Simulation summary

When Ba-substituted perovskite SrTiO3 (4 Ba on Sr sites per 8 formula units) (one quasi-random cell, (111) film clamped to the lattice of SrRuO3, space group Cc) is calculated with DD-PBE0 on r²SCAN+rVV10 geometries (remark: not checked against measurements; for one orientation of the dopants), the computed bandgap is 3.49 eV.
When gaseous NHF (name: fluorohydridonitrogen) is calculated with binary-encounter-Bethe (BEB) theory on G0W0 levels//ωB97X-D3(BJ) (remark: not checked against measurements), the total electron-impact ionization cross section at 15 eV is 0.163 Å², the total electron-impact ionization cross section at 20 eV is 0.620 Å², the total electron-impact ionization cross section at 30 eV is 1.64 Å², the total electron-impact ionization cross section at 50 eV is 2.75 Å², the total electron-impact ionization cross section at 70 eV is 3.19 Å² and the total electron-impact ionization cross section at 100 eV is 3.36 Å².
When an O atom (bonded to 2 In and 1 Ga; 2.35 Å from the defect) at an O vacancy (charge 0; the missing O was bonded to 2 In, 1 Ga and 1 Zn; nearest metals Zn at 1.6 Å, Ga at 1.7 Å, In at 2.4 Å, In at 2.6 Å and In at 3.5 Å) in non-crystalline In–Ga–Zn oxide with [In]:[Ga]:[Zn] = 2:3:1 is calculated with r²SCAN (remark: such values missed their lab check; a learned potential made the glass), the ¹⁷O QCC (C_Q) is 5.17 MHz and the ηQ is 0.39.
When rock-salt MgO with 2 Al for Mg and 1 Mg vacancy in 16 formula units (lowest arrangement found, stress-free, space group I4/mmm, pseudocubic axes a ≤ b ≤ c, single domain at 0 K and fixed strain) is calculated with r²SCAN+rVV10 with PBEsol's Born charges and ε∞ (remark: not checked against measurements; r2SCAN+rVV10 misses the rise in permittivity seen in real (Be,Mg)O films), the ΔD/(ε0 ΔE) along a between E = ±1 MV/cm is 22.8, the induced polarization along the a axis at E = 1 MV/cm is 1.93 μC cm⁻² and the energy-storage density W at E = 1 MV/cm (E ∥ a) is 0.93 J/cm³.
We ran RPBE//rev-vdW-DF2 on Mo(PhEt)2 adsorbed on Mo(321) precovered with 9.0 NH per nm² (1.67 nm² cell, PhEt: ethylbenzene) (remark: the same calculation in rev-vdW-DF2 missed its lab check on clean surfaces; an adsorbate's ring lies on the surface, and has nearly left its metal; the search may have missed a lower arrangement of the layer; it binds differently on the clean surface) and found that its coverage-induced change in adsorption energy from the clean surface (positive if weaker) is 3.27 eV.
When carbon substituting for oxygen (C_O) in α-Al2O3 (R-3c) (charge +4, C relaxed off the site, like an interstitial beside a vacancy) is calculated with HSE06 (partly with r²SCAN force constants) + T-matrix (remark: not checked against measurements; the defect's scattering is probably a little low; a charged defect's resonance can depend on the cell's size), the first (lowest) phonon-scattering resonance frequency, from phase shifts, whether sharp or broad is 4.9 THz.
We ran r²SCAN+rVV10 on the band of the antisymmetric C-H stretch of CH3 bonded to N (the lower in wavenumber of 2 such; 2 modes per cell) at the reacting site before the step (O)2Hf(NEtMe)2* + H2O → (O)2Hf(NEtMe)(OH)* + HNEtMe (earlier: Hf(NEtMe)4 binds at O-H and loses NEtMe as HNEtMe, then the grafted group loses NEtMe as HNEtMe to another O-H) on a-SiO2 with 4.1 surface OH sites per nm² (1.5 nm² cell) (remark: such values missed their lab check in r2SCAN+rVV10; one small patch, and a learned potential made the glass) and found that its harmonic frequency ω of the band's lowest-frequency mode is 2980 cm-1, its harmonic vibrational frequency of the band's highest mode is 3013 cm-1, its harmonic vibrational frequency for an electric field normal to the surface is 3013 cm-1 and its harmonic frequency ω as probed by a surface-parallel IR field is 2984 cm-1.
When a Ga atom (bonded to 4 O; to 5 O without the defect; 1.95 Å from the defect) at an O vacancy (charge +2; the missing O was bonded to 3 Ga and 1 Zn; nearest metals Ga at 1.9 Å, Ga at 2.3 Å, Zn at 2.5 Å, Ga at 2.8 Å and Ga at 3.0 Å) in a-GaZnO (Ga:Zn = 5:1) is calculated with HSE06 on r²SCAN geometries (remark: such values missed their lab check; a learned potential made the glass; includes a lasting rearrangement of the glass), the ⁷¹Ga C_Q is 13.9 MHz.
We ran r²SCAN on interstitial B in Mo3Al (Pm-3n) (most stable site, B next to 5 Mo and 2 Al) (remark: rough, from a coarse k-mesh) and found that its relaxation volume is 10.6 Å³.
When chromium substituting for titanium (Cr_Ti) in anatase (TiO2) (charge +2, spin 1, about Cs symmetry, nucleus: Cr with 6 O at 1.62 to 2.06 Å, part of the defect and with the most spin) is calculated with DD-PBE0 on HSE06 geometries (remark: a lower, rearranged state exists; the ground state is unsure), the Voronoi spin population of the atom is 1.040 electrons.
When a substitutional chromium impurity (Cr_C) in cubic diamond (C) (charge 0, spin 1, about Td symmetry, nucleus: Cr with 12 C at 1.78 to 2.57 Å, part of the defect and with the most spin) is calculated with PBEsol on HSE06 geometries (remark: not checked against measurements), the CQ(⁵³Cr) is 0.00 MHz.
When HF/H3O⁺ attack on the Si-N bond of Si(NH2)2-NH in the cyclic Si3N4 model cluster Si(NH2)2NH(SiH2NH)3 in aqueous solution (3 further explicit waters, etchant at 1 mol/L, its parts already together, an alternative to the lowest path found, associative path) is calculated with LC-ωPBE-D3(BJ)/SMD//B3LYP-D4 (remark: this method missed its lab check; the vibrations don't confirm a saddle; ωB97M-V's Si-N barriers are far below those from measured etch rates), the ΔG‡ at 25 °C (maximum rise in G from the reactants or any prior minimum) is 60.0 kJ/mol.
When GaSb (F-43m) with Sc on 3.12% of the Ga sites (5.5×10²⁰ cm⁻³) (periodic array of neutral dopants, at the undoped r2SCAN+rVV10 lattice, no spin-orbit coupling) is calculated with LAK on r²SCAN geometries (remark: the same calculation in HSE06 missed its lab check), the computed dopant-induced band-gap change ΔEg between host-derived band edges is 0.120 eV.
We ran LDA on a CuInP2S6-type CuSbP2S6 monolayer (relaxed from a polar start, dipole pointing up) (remark: not checked against measurements; another form is lower than the polar one) and found that its lattice const. is 6.087 Å, its height difference h between the uppermost and lowermost atomic planes is 3.37 Å, its vertical 2D polarization (up is positive) is 2.52 pC/m and its vacuum-to-vacuum electrostatic potential step (top minus bottom) is 0.285 V.
When the oxygen-boron pair (O_N–B_Si) in Si2N2O (Cmc21) (charge -1, spin 1/2, about C1 symmetry, nucleus: N with 1 B at 1.54 Å and 2 Si at 1.69 to 1.71 Å, 1.54 Å from the atom with the most spin) is calculated with HSE (remark: this charge is never the stable one), the ¹⁴N Fermi contact hyperfine constant is 51.3 MHz, the axial part b of the ¹⁴N hyperfine interaction (A∥ = a_iso + 2b) is 2.30 MHz, the quadrupolar coupling constant CQ for nitrogen-14 is -2.18 MHz, the quadrupolar asymmetry parameter ηQ is 0.87, the Voronoi spin population of the atom is 0.062 electrons and the integrated s spin density inside the atomic PAW sphere is 0.015 electrons.
We ran r²SCAN on an ordered alloy formed by replacing 1 out of every 16 Si atoms with Se in Si (Fd-3m) (neutral Si15Se cell of symmetry R3m, in shear on (111) along [11-2], other stresses relaxed) (remark: the cell distorts with no load, and only one orientation of that was followed; a metastable form, as the cell has a lower one with no load) and found that its stored elastic energy under 1.4% shear deformation is 0.5 meV per atom, its stored elastic energy under 3.5% shear deformation is 3.2 meV per atom, its stored elastic energy under 7% shear deformation is 12.3 meV per atom, its stored elastic energy under 8.8% shear deformation is 18.8 meV per atom, its stored elastic energy under 10.5% shear deformation is 26.6 meV per atom and its stored elastic energy under 11.4% shear deformation is 30.8 meV per atom.
When an H atom (neighbours Zn at 1.69 Å (which has 3 O), Zn at 1.74 Å (3 O), Zn at 1.75 Å (3 O); nearest O at 2.36 and 2.52 Å) at an O vacancy with one H 3.3 Å away (charge 0; as H on metal; the missing O was bonded to 4 Zn; the metals nearest to the vacant site are In at 1.8 Å, Zn at 2.0 Å, Zn at 2.1 Å, In at 2.5 Å and Zn at 3.4 Å) in amorphous In-Zn oxide (In:Zn = 1:5) is calculated with LAK on r²SCAN geometries (remark: not checked against measurements; a learned potential made the glass; it may ionize in a larger cell; this form is never the stable one in HSE06), the isotropic hyperfine constant A_iso of ¹H is 1.7 MHz, the principal hyperfine parameter Aii of ¹H (smallest in magnitude) is 0.7 MHz, the principal value of A(¹H) with the second-largest magnitude is 0.9 MHz and the ¹H hyperfine coupling tensor principal component (largest in magnitude) is 3.4 MHz.
When the reaction Ru(C2H5)Cp(CO)2* + O* → Ru(CH3CH)Cp(CO)2* + OH* on Ru(0001) precovered with 7.5 O per nm² (1.59 nm² cell) is calculated with harmonic transition-state theory on r²SCAN+rVV10//rev-vdW-DF2 (remark: the same calculation in rev-vdW-DF2 missed its lab check on clean surfaces' barriers; an adsorbed state may be short-lived; may be too fast, as any rise to the separated fragments isn't counted), the lg(kf/s⁻¹) at 200 °C, site-normalised, unit coverages is -1.9, the lg(kf/s⁻¹) at 300 °C, site-normalised, unit coverages is 0.6 and the lg(kf/s⁻¹) at 400 °C, site-normalised, unit coverages is 2.3.
When the zirconium-aluminum pair (Zr_Hf–Al_Hf) in m-HfO2 (charge 0, spin 1/2, about C1 symmetry, nucleus: O with 3 Hf at 2.02 to 2.16 Å, 2.93 Å from the atom with the most spin) is calculated with HSE (remark: a lower, rearranged state exists), the ¹⁷O A_iso is -3.82 MHz, the axial component of the ¹⁷O hyperfine tensor, (A∥ − A_iso)/2 is -4.19 MHz, the oxygen-17 quadrupole coupling constant (QCC) is -0.98 MHz, the quadrupolar asymmetry parameter ηQ is 0.66, the Voronoi spin population of the atom is 0.022 electrons and the integrated s spin density inside the atomic PAW sphere is 0.001 electrons.
When SiH2I2 adsorbed on Si-terminated NiSi2(111) precovered with 5.2 CH2CHCH2 per nm² (1.15 nm² cell) is calculated with RPBE//rev-vdW-DF2 (remark: the same calculation in rev-vdW-DF2 missed its lab check on clean surfaces; the surface itself rearranges; the layer has a lower arrangement that the search missed; the search may have missed a lower arrangement of the layer), the binding energy to the surface (negative if bound) is 0.25 eV and the coverage-induced change in adsorption energy from the clean surface (positive if weaker) is -0.01 eV.
When a Cl atom (bonded to Ta; Cl-Ta 2.34 Å; one of 4 alike) of intact adsorbed TaCl5 on (100)-oriented Si0.5Ge0.5 in the 2×1 dimer reconstruction with one chemisorbed H at every dimer atom (coverage 0.82 per nm²) is calculated with r²SCAN ΔSCF on r²SCAN+rVV10 geometries (remark: not checked against measurements; one random arrangement of the alloy), the core-level Cl 2p3/2 binding-energy shift relative to Cl bonded to Ta in gaseous TaCl5, a mean over 5 such atoms is -2.33 eV, the initial-state effect on the chlorine 2p3/2 binding-energy shift with respect to Cl bound to Ta in gas-phase TaCl5, an average over 5 such atoms is -0.83 eV and the ΔBE_final(Cl 2p3/2) vs. Cl bonded to Ta in gas-phase TaCl5, averaged over 5 atoms of this kind is -1.50 eV.
We ran LAK on r²SCAN geometries on a Zn atom (bonded to 4 O at 1.91 to 2.01 Å) in non-crystalline In–Ga–Zn oxide with [In]:[Ga]:[Zn] = 1:4:1 (defect-free, quenched sample 3) (remark: such values missed their lab check; a learned potential made the glass) and found that its ⁶⁷Zn quadrupolar coupling constant C_Q is -16.3 MHz.
We ran transition-state theory on RPBE with r²SCAN+rVV10's prefactor on a lone Al adatom at a square-microfaceted A step on Re(0001) (remark: the same calculation in r2SCAN+rVV10 missed its lab check on barriers; the prefactor is assumed, and may be tenfold off) and found that its step-edge exchange rate per path for adatom descent at 25 °C is 62000 s⁻¹, its step-edge exchange rate per path for adatom descent at 100 °C is 2.2e+06 s⁻¹, its step-edge exchange rate per path for adatom descent at 250 °C is 1.3e+08 s⁻¹ and its step-edge exchange rate per path for adatom descent at 400 °C is 1.2e+09 s⁻¹.
We ran RPBE on rescaled rev-vdW-DF2 geometries on migration of the C atom from a deeper site toward the Sc-terminated (010) surface of ScSi (axes c < a < b, 1.7 C atoms/nm², from its most stable site 2.15 to 4.3 Å deep to that up to 2.15 Å deep) (remark: not checked against measurements; run without spin, though it may be magnetic) and found that its effective barrier for the overall process, ZPE not included is 1.49 eV.